Computed values

Q: What does HSE06-D3//r2SCAN+rVV10 give for CO on a Si(100)-(2×1) slab whose dimers each hold one NH2 and one H, with all NH2 on the same side of the row (coverage 0.85 per nm², reacted: CH2NO (with NH2 from the surface, on Si)) (remark: not checked against measurements; other products may be lower)?
A: The reactive adsorption energy from the gas (negative if exothermic) is -0.86 eV.

Task: estimate the rev-vdW-DF2//r2SCAN+rVV10 result for F2-adsorbed hydroxylated m-HfO2 (-111) surface, 2.3 bridging and 2.3 terminal OH groups/nm² (coverage 0.76 per nm², reacted: split into 2 × F (on Hf), 1 F-F bond opened) (remark: not checked against measurements; other products may be lower).
Answer: reactive adsorption energy from the gas (negative if exothermic) -4.33 eV